Simulation summary

compound; space group; system; theory; remark; result
ordered AlP0.8As0.2; R-3m, rhombohedral; -; DFT-PBEsol; -; formation energy -0.35 eV per atom
Al3B4N6As; R3m, rhombohedral; under biaxial strain of +1.6% in the (0001) plane; DFT-r2SCAN; doubtful: a label or description may not fit the structure that was computed; longest distance from As to its first shell of neighbours 1.952 Å
GeIn4STe6; P-3m1, trigonal; -; DFT-HSE06; -; density of states within about 0.4 eV of the Fermi level 0.151 states/eV per atom
Be6CdHgTe8; F-43m, cubic; -; DFT-r2SCAN; -; formation energy -0.38 eV per atom
Cd5BeSe4Te2; P3m1, trigonal; -; SOGGA; -; "shear modulus (Hill average) 11.87 GPa; Young's modulus (Hill average) 33.01 GPa; elastic constant C11 60.25 GPa; elastic constant C12 43.18 GPa; elastic constant C13 38.86 GPa; elastic constant C33 94.44 GPa"
HfSn2SSe5; P3m1; +1.5% uniaxial strain along [1-100]; HSE06+D3; -; computed band gap 1.32 eV
CdMgSeTe; R3m, rhombohedral; -; DFT-PBEsol; without LO-TO splitting; highest zone-center phonon 246 cm⁻¹
Ga2AlP3; Cm, monoclinic; Cm chemical order, 50% hetero-pairs; DFT-r2SCAN; -; volume 20.3 Å³ per atom